Calculated properties

Ta8Pt (Fmmm) by EAM (force field) → incompressibility 189 GPa
K2YScTe8 (P422) by PET-OMat-S (machine-learned potential) → incompressibility 27 GPa
CaPbTeS (P4/mmm, tetragonal) by GGA-PBEsol → incompressibility 49 GPa
Al5As3Sb2 (R3m) by PET-MAD-S 1.6 (machine-learned potential) → incompressibility 59 GPa
Y₂SnS (I4₁/amd, tetragonal) by GGA-PBEsol → incompressibility 73 GPa
NbRu3Co2Al4 (P4mm) by r²SCAN → incompressibility 207 GPa
HgMg₂S₂Se (Cm, monoclinic) by PET-OMAD-S (machine-learned potential) → incompressibility 53 GPa
MgCdZnS₃ (Imm2, orthorhombic) by PET-OMat-S+D3(BJ) (machine-learned potential) → incompressibility 64 GPa
Hf₂N (P3̄m1, trigonal) by GGA-PBEsol → incompressibility 184 GPa
MoCo₃Ni₄ (I4/mmm, tetragonal) by EAM (force field) → incompressibility 162 GPa
Mn₅Fe₇Co₂Ge₂ (Pm, monoclinic) by MACE-MPA-0 (machine-learned potential) → incompressibility 143 GPa
Ba₂Pd₆GaAl (R3̄, rhombohedral) by PET-OMat-S (machine-learned potential) → incompressibility 55 GPa